First-principles data

- VCdO₃ (100) in Pnma, orthorhombic, 21.4 Å thick film: BEEF-vdW ionization potential 3.91 eV
- Mg₃H₄Si₂O₉ in P31m, trigonal, ultrathin sheet, 2L: r2SCAN+rVV10 (remark: doubtful) ionization potential 0.80 eV
- AgBaF₅ (100) in P-1, triclinic, 8.3 Å thick film: HSE06 hybrid DFT ionization potential 8.43 eV
- PtS₂Cl₂ in C2/m, monoclinic, ultrathin sheet, 2L: DFT-LDA ionization potential 6.88 eV
- CaKBr₃ (11-20) in R-3, rhombohedral, 7.6 Å thick film: r2SCAN meta-GGA ionization potential 7.04 eV
- TiIn₂F₆ (010) in C2/m, monoclinic, 15.0 Å thick film: HSEsol ionization potential 6.57 eV
- AlGaS₂Se (010) in Cm, monoclinic, 7.5 Å thick film: HSE06 hybrid DFT ionization potential 6.66 eV
- ZnCd₂S₂Te (11-20) in P3m1, trigonal, 8.3 Å thick film: HSE06 hybrid DFT ionization potential 5.92 eV
- YSc2N3 in Cmcm, (100) surface, 11.4 Å film: r2SCAN+D3(BJ) ionization potential 3.52 eV
- Cu₂MgSiSSe₃ (010) in Cm, monoclinic, 7.9 Å thick film: HSE12 ionization potential 6.53 eV
- Na3H2I, (100) film, about 9 Å thick (on the ordered crystal's own axes), with Ag for the outermost Na: MS1 ionization potential 5.49 eV
- Hf3PtS8, sheet: HISS ionization potential 7.22 eV
- MgSnO2 in Pmm2, sheet, 1 layer: HSE06 hybrid DFT (remark: doubtful) ionization potential 5.00 eV
- Ga₂In₂Se₃Te in Pm, monoclinic, ultrathin sheet, 2L: HISS (remark: doubtful) ionization potential 6.06 eV
- SnZnO₃ (010) in Pnc2, orthorhombic, 3.9 Å thick film: DFT (PBEsol) ionization potential 6.23 eV
- SnPtO4 in I41md, (110) surface, 6.9 Å film: r2SCAN+rVV10 ionization potential 6.90 eV
- CdTe (001) in Pbca, orthorhombic, 8.0 Å thick film: r2SCAN+rVV10 ionization potential 5.70 eV; vs experimental value: CdTe (phase not stated): ionisation energy = 5.78 eV (p-type, quoted as hole affinity)
- LiBi3O4At2 in Amm2, (110) surface, 7.9 Å film: r2SCAN+D3(BJ) ionization potential 4.45 eV
- BiSrO₂Br (010) in P2₁/m, monoclinic, 6.4 Å thick film: DFT (PBEsol) (remark: doubtful: the cell's symmetry or starting geometry may have kept it from a lower structure) ionization potential 5.18 eV
- tetragonal BiOBr, ultrathin sheet, 2L: HSE06+D3 ionization potential 7.87 eV; vs experimental value: BiOBr (P4/nmm): ionisation energy = 5.94 eV (as-prepared powder, UPS)
- HfZn₂O₄ (010) in Pbam, orthorhombic, 9.6 Å thick film: TASK ionization potential 5.85 eV
- V₂BiYO₈ (100) in I-4m2, tetragonal, 10.8 Å thick film: HSE12+SOC ionization potential 8.31 eV
- PaCl₄, thin film exposing the (001) face, about 8 Å thick, with fluorine in place of the outermost chlorine: r2SCAN meta-GGA (remark: doubtful: the cells may be in different spin or electronic states, so their differences needn't come from the stated change) ionization potential 5.55 eV
- FeNaO₆I (11-20) in P312, trigonal, 5.0 Å thick film: r2SCAN+rVV10 ionization potential 6.90 eV